{"formula": "2H-aluminum nitride", "case": "Zn-Y pair (Zn_Al–Y_Al), charge 0, spin 1/2, about Cs symmetry, nucleus: N with 2 Al at 1.86 to 1.87 Å, 1 Zn at 2.07 Å and 1 Y at 2.17 Å, with the most spin", "xc": "DFT-HSE06", "isotropic ¹⁴N hfcc [MHz]": 23.4, "¹⁴N anisotropic hyperfine constant b (A∥ = a + 2b) [MHz]": 30.0, "¹⁴N nuclear quadrupole coupling constant [MHz]": 5.05, "asymmetry parameter η": 0.13, "net spin within the atom's Voronoi cell [electrons]": 0.632, "PAW-sphere s spin population of the atom [electrons]": 0.016}
{"formula": "wurtzite gallium(III) nitride", "case": "Be-Al pair (Be_Ga–Al_Ga), charge 0, spin 1/2, about Cs symmetry, nucleus: N with 1 Al at 1.90 Å and 3 Ga at 1.96 Å, 2.91 Å from the atom with the most spin", "xc": "DFT-HSE06", "isotropic ¹⁴N hfcc [MHz]": 4.17, "¹⁴N anisotropic hyperfine constant b (A∥ = a + 2b) [MHz]": 2.37, "¹⁴N nuclear quadrupole coupling constant [MHz]": -0.74, "asymmetry parameter η": 0.20, "net spin within the atom's Voronoi cell [electrons]": 0.040, "PAW-sphere s spin population of the atom [electrons]": 0.002}
{"formula": "BN", "sg": "F-43m", "case": "C on B's site next to Mg on B's site, charge +1, spin 1/2, about Cs symmetry, nucleus: N with 4 B at 1.55 to 1.57 Å, 2.33 Å from the atom with the most spin", "xc": "DFT-HSE06", "isotropic ¹⁴N hfcc [MHz]": 5.29, "¹⁴N anisotropic hyperfine constant b (A∥ = a + 2b) [MHz]": 4.53, "¹⁴N nuclear quadrupole coupling constant [MHz]": 0.59, "asymmetry parameter η": 0.15, "net spin within the atom's Voronoi cell [electrons]": 0.070, "PAW-sphere s spin population of the atom [electrons]": 0.003}
{"formula": "rutile stannic oxide", "case": "N-N pair (N_O–N_O), charge -1, spin 1/2, about Cs symmetry, nucleus: N with 3 Sn at 2.10 to 2.11 Å, part of the defect and with the most spin", "xc": "DFT-HSE06", "isotropic ¹⁴N hfcc [MHz]": 31.2, "¹⁴N anisotropic hyperfine constant b (A∥ = a + 2b) [MHz]": 40.7, "¹⁴N nuclear quadrupole coupling constant [MHz]": 4.09, "asymmetry parameter η": 0.09, "net spin within the atom's Voronoi cell [electrons]": 0.917, "PAW-sphere s spin population of the atom [electrons]": 0.022}
{"formula": "monoclinic zirconium dioxide", "sg": "#14", "case": "F-N pair (F_i–N_O), charge -1, spin 1/2, on the O site with 3 Zr at a mean 2.09 Å, about C1 symmetry, nucleus: N with 3 Zr at 2.12 to 2.18 Å and 1 F at 2.16 Å, part of the defect and with the most spin", "xc": "DD-PBE0 on HSE06 geometries", "remark": "this charge is never the stable one", "isotropic ¹⁴N hfcc [MHz]": 24.3, "¹⁴N anisotropic hyperfine constant b (A∥ = a + 2b) [MHz]": 37.0, "¹⁴N nuclear quadrupole coupling constant [MHz]": 5.28, "net spin within the atom's Voronoi cell [electrons]": 0.791}
{"formula": "4H-SiC", "sg": "P63mc", "case": "N on C's site next to S on C's site, 4H polytype, charge 0, spin 1/2, on the hexagonal site of C and the quasi-cubic site of C, about Cs symmetry, nucleus: N with 4 Si at 1.82 to 2.03 Å, part of the defect, 5.2 Å from the atom with the most spin", "xc": "PBEsol on HSE06 geometries", "remark": "probably depends on the cell's size", "isotropic ¹⁴N hfcc [MHz]": 0.52, "¹⁴N anisotropic hyperfine constant b (A∥ = a + 2b) [MHz]": 0.24, "¹⁴N nuclear quadrupole coupling constant [MHz]": -0.84, "net spin within the atom's Voronoi cell [electrons]": 0.004}
{"formula": "Si2N2O", "sg": "Cmc21", "case": "Al on Si's site next to O on N's site, charge +1, spin 1/2, about C1 symmetry, nucleus: N with 2 Si at 1.70 to 1.71 Å and 1 Al at 1.78 Å, 2.87 Å from the atom with the most spin", "xc": "PBEsol on HSE06 geometries", "isotropic ¹⁴N hfcc [MHz]": 4.44, "¹⁴N anisotropic hyperfine constant b (A∥ = a + 2b) [MHz]": 3.60, "¹⁴N nuclear quadrupole coupling constant [MHz]": -1.05, "net spin within the atom's Voronoi cell [electrons]": 0.075}
{"formula": "A-type lanthana", "case": "H-N pair (H_i–N_O), charge -1, spin 1/2, on the O site with 6 La at a mean 2.73 Å, about C3v symmetry, nucleus: N with 1 H at 1.05 Å and 6 La at 2.67 to 2.83 Å, part of the defect, 1.05 Å from the atom with the most spin", "xc": "DFT-HSE06", "remark": "this charge is never the stable one", "isotropic ¹⁴N hfcc [MHz]": 2.67, "¹⁴N anisotropic hyperfine constant b (A∥ = a + 2b) [MHz]": 1.92, "¹⁴N nuclear quadrupole coupling constant [MHz]": 2.89, "asymmetry parameter η": 0.00, "net spin within the atom's Voronoi cell [electrons]": 0.050, "PAW-sphere s spin population of the atom [electrons]": 0.001}
{"formula": "beta-silicon nitride", "case": "Si-Mg pair (Si_N–Mg_Si), charge 0, spin 1/2, on the N site with 3 Si at a mean 1.73 Å, about Cs symmetry, nucleus: N with 3 Si at 1.72 to 1.77 Å, 4.57 Å from the atom with the most spin", "xc": "r2SCAN on HSE06 geometries", "remark": "in a test radical the isotropic part was over 25% off the all-electron value", "isotropic ¹⁴N hfcc [MHz]": 42.1, "¹⁴N anisotropic hyperfine constant b (A∥ = a + 2b) [MHz]": 4.34}
{"formula": "ZrSiO4", "sg": "I41/amd", "case": "N on O's site next to N on O's site, charge +1, spin 1/2, about C1 symmetry, nucleus: N with 1 N at 1.36 Å, 1 Si at 1.78 Å and 1 Zr at 2.16 Å, part of the defect and with the most spin", "xc": "DD-PBE0 on HSE06 geometries", "remark": "a lower, rearranged state exists", "isotropic ¹⁴N hfcc [MHz]": 28.2, "¹⁴N anisotropic hyperfine constant b (A∥ = a + 2b) [MHz]": 30.7, "¹⁴N nuclear quadrupole coupling constant [MHz]": -4.05, "net spin within the atom's Voronoi cell [electrons]": 0.598}
{"formula": "InGaZnO4 (IGZO)", "sg": "#10", "case": "N interstitial defect (N_i), Ga and Zn ordered in rows, charge 0, spin 1/2, about Cs symmetry, nucleus: N with 1 O at 1.34 Å, 1 Ga at 1.91 Å and 1 In at 2.18 Å, part of the defect and with the most spin", "xc": "DFT-HSE06", "isotropic ¹⁴N hfcc [MHz]": 30.1, "¹⁴N anisotropic hyperfine constant b (A∥ = a + 2b) [MHz]": 38.4, "¹⁴N nuclear quadrupole coupling constant [MHz]": -5.11, "asymmetry parameter η": 0.64, "net spin within the atom's Voronoi cell [electrons]": 0.748, "PAW-sphere s spin population of the atom [electrons]": 0.020}
{"formula": "C (carbon)", "sg": "#227", "case": "O-N pair (O_C–N_C), charge 0, spin 1/2, about Cs symmetry, nucleus: N with 3 C at 1.44 to 1.46 Å, part of the defect, 2.98 Å from the atom with the most spin", "xc": "DFT-HSE06", "isotropic ¹⁴N hfcc [MHz]": 3.21, "¹⁴N anisotropic hyperfine constant b (A∥ = a + 2b) [MHz]": 0.44, "¹⁴N nuclear quadrupole coupling constant [MHz]": -8.12, "asymmetry parameter η": 0.02, "net spin within the atom's Voronoi cell [electrons]": 0.005, "PAW-sphere s spin population of the atom [electrons]": 0.001}